When C15 NbCo₂ (under uniaxial strain of -1.5% in the [001] direction) is calculated with r2SCAN, the ρ is 9.486 g/cm3, the mean distance to the closest neighbouring atom is 2.476 angstrom, the smallest first-neighbour distance of cobalt is 2.346 angstrom, the maximum first-shell bond length around cobalt is 2.370 angstrom and the mean transverse normal strain is 0.482 %.
When Mg5PbSSe5 in R3 is calculated with HSE06, the ρ is 3.828 g/cm3, the mean distance to the closest neighbouring atom is 2.569 angstrom, the a is 7.505 angstrom, the length of lattice vector c is 20.16 angstrom and the mean bond length between the Pb site and its 4 nearest neighbours is 2.914 angstrom.
When Ba2CuO2ClBr in I4mm is calculated with r2SCAN, the ρ is 5.461 g/cm3, the mean distance to the closest neighbouring atom is 2.564 angstrom, the a is 4.109 angstrom, the length of lattice vector c is 17.49 angstrom and the mean bond length between the Ba site and its 4 nearest neighbours is 2.750 angstrom.
We ran r2SCAN on Y₂Ni₃InGe₄ in P4̄m2, No. 115 and found that its ρ is 7.362 g/cm3, its mean distance to the closest neighbouring atom is 2.535 angstrom, its a is 4.074 angstrom, its length of lattice vector c is 10.32 angstrom and its mean bond length between the In site and its 8 nearest neighbours is 2.754 angstrom.
We ran r2SCAN on Ca₃LaTe₄ in Cmmm, No. 65 and found that its ρ is 4.856 g/cm3, its mean distance to the closest neighbouring atom is 3.186 angstrom, its a is 9.089 angstrom, its lattice parameter b is 12.83 angstrom, its length of lattice vector c is 4.513 angstrom and its mean bond length between the Te site and its 6 nearest neighbours is 3.204 angstrom.
We ran r2SCAN on PbB2SnO6 in R-3 and found that its ρ is 6.065 g/cm3, its mean distance to the closest neighbouring atom is 1.566 angstrom and its a is 4.989 angstrom.
When Ni3Ag in Pmm2 is calculated with r2SCAN, the ρ is 9.569 g/cm3, the mean distance to the closest neighbouring atom is 2.481 angstrom, the a is 2.584 angstrom, the lattice parameter b is 4.159 angstrom, the length of lattice vector c is 4.585 angstrom and the mean bond length between the Ni site and its 12 nearest neighbours is 2.587 angstrom.
We ran r2SCAN+rVV10 on ZrNb₃Se₈ in R3̄m, No. 166 and found that its ρ is 5.891 g/cm3, its mean distance to the closest neighbouring atom is 2.617 angstrom, its a is 7.121 angstrom, its length of lattice vector c is 19.29 angstrom and its mean bond length between the Nb site and its 6 nearest neighbours is 2.613 angstrom.
When RuCo₂Al₃ in P4/mmm, No. 123 is calculated with PBEsol, the ρ is 6.938 g/cm3, the mean distance to the closest neighbouring atom is 2.484 angstrom, the a is 2.883 angstrom, the length of lattice vector c is 8.633 angstrom and the mean bond length between the Co site and its 14 nearest neighbours is 2.645 angstrom.
When Fe7InN2 in Fm-3m (+1.5% biaxial strain in the (001) plane) is calculated with PBEsol, the ρ is 8.163 g/cm3, the mean distance to the closest neighbouring atom is 2.042 angstrom, the smallest first-neighbour distance of indium is 2.667 angstrom, the maximum first-shell bond length around indium is 2.699 angstrom and the lattice strain perpendicular to the (001) planes is -0.922 %.
When Cu4AgAl5 in P4/mmm (-1.2% uniaxial strain along [110]) is calculated with r2SCAN, the ρ is 6.021 g/cm3 and the mean distance to the closest neighbouring atom is 2.597 angstrom.
We ran HSE06 on CsLaCdCl6 in P312 and found that its ρ is 2.919 g/cm3, its mean distance to the closest neighbouring atom is 2.773 angstrom, its a is 7.155 angstrom, its length of lattice vector c is 7.658 angstrom and its mean bond length between the La site and its 6 nearest neighbours is 2.796 angstrom.
When Bi₂Se₅ in C2/m, No. 12 is calculated with rev-vdW-DF2, the ρ is 6.480 g/cm3, the mean distance to the closest neighbouring atom is 2.712 angstrom, the a is 13.37 angstrom, the lattice parameter b is 3.915 angstrom, the length of lattice vector c is 8.386 angstrom and the β angle of the conventional unit cell is 108.4 °.
We ran PBEsol on Mo₂WCo₃AlGe₂ in Pm, No. 6 and found that its ρ is 10.22 g/cm3, its mean distance to the closest neighbouring atom is 2.412 angstrom, its a is 6.133 angstrom, its lattice parameter b is 3.609 angstrom, its length of lattice vector c is 6.136 angstrom and its β angle of the conventional unit cell is 119.8 °.
We ran PBEsol on NaAg₂GaCl₆ in R3, No. 146 and found that its ρ is 3.885 g/cm3, its mean distance to the closest neighbouring atom is 2.459 angstrom, its a is 6.631 angstrom, its length of lattice vector c is 17.55 angstrom and its mean bond length between the Ga site and its 6 nearest neighbours is 2.385 angstrom.
We ran r2SCAN on Zn2InSb2 in I4/mmm and found that its ρ is 6.407 g/cm3, its mean distance to the closest neighbouring atom is 2.884 angstrom, its a is 4.042 angstrom, its length of lattice vector c is 15.52 angstrom and its minimum In–neighbor distance d_min is 3.518 angstrom.
When Cs₄AuH₃ in Fmmm, No. 69 (chemically ordered, Fmm2) is calculated with HSE06, the ρ is 3.975 g/cm3, the mean distance to the closest neighbouring atom is 3.274 angstrom, the a is 9.610 angstrom, the lattice parameter b is 13.41 angstrom and the length of lattice vector c is 18.97 angstrom.
We ran HSE06 on Ti₄Co₃IrP₄ in P4̄3m, No. 215 and found that its ρ is 6.901 g/cm3, its mean distance to the closest neighbouring atom is 2.353 angstrom, its a is 5.481 angstrom and its mean bond length between the P site and its 10 nearest neighbours is 2.594 angstrom.
When Ba₂BiH in P4/nmm, No. 129 is calculated with HSE06, the ρ is 6.067 g/cm3, the mean distance to the closest neighbouring atom is 2.890 angstrom, the a is 5.196 angstrom, the length of lattice vector c is 9.825 angstrom and the mean bond length between the Bi site and its 14 nearest neighbours is 3.829 angstrom.
When SrCaY4O8 in F-43m (-1.6% biaxial strain in the (001) plane) is calculated with r2SCAN, the ρ is 4.506 g/cm3, the mean distance to the closest neighbouring atom is 2.279 angstrom, the smallest first-neighbour distance of strontium is 2.379 angstrom, the maximum first-shell bond length around strontium is 2.379 angstrom and the lattice strain perpendicular to the (001) planes is 1.944 %.
When Pt₅AuP in P4/mmm, No. 123 is calculated with r2SCAN, the ρ is 18.26 g/cm3, the mean distance to the closest neighbouring atom is 2.520 angstrom, the a is 3.908 angstrom, the length of lattice vector c is 7.165 angstrom and the mean bond length between the Au site and its 12 nearest neighbours is 2.859 angstrom.
When MnCoCu₂Te₄ in P4̄2m, No. 111 is calculated with r2SCAN, the ρ is 6.278 g/cm3, the mean distance to the closest neighbouring atom is 2.554 angstrom, the a is 5.820 angstrom, the length of lattice vector c is 5.868 angstrom and the mean bond length between the Co site and its 4 nearest neighbours is 2.520 angstrom.
When V₁₅Mn in Cmmm, No. 65 is calculated with r2SCAN, the ρ is 6.507 g/cm3, the mean distance to the closest neighbouring atom is 2.539 angstrom, the a is 5.932 angstrom, the lattice parameter b is 8.396 angstrom, the length of lattice vector c is 8.394 angstrom and the mean bond length between the Mn site and its 8 nearest neighbours is 2.531 angstrom.
We ran r2SCAN on PdAg3Au3In5 in P3m1 and found that its ρ is 10.17 g/cm3, its mean distance to the closest neighbouring atom is 2.845 angstrom, its a is 5.631 angstrom, its length of lattice vector c is 9.487 angstrom and its mean bond length between the Ag site and its 10 nearest neighbours is 2.875 angstrom.